Computed values

| crystal | symmetry | system | method | result |
|---|---|---|---|---|
| HfNbNiSi2 | C2/m | (010)-oriented surface, 5.7-Å-thick slab | PBEsol | electron work function 4.4 eV |
| TaNbAu2 | Cmm2 | (010)-oriented surface, 6.3-Å-thick slab | r²SCAN | electronic DOS in a window of about ±0.2 eV centered on the Fermi energy 0.679 states/eV per atom |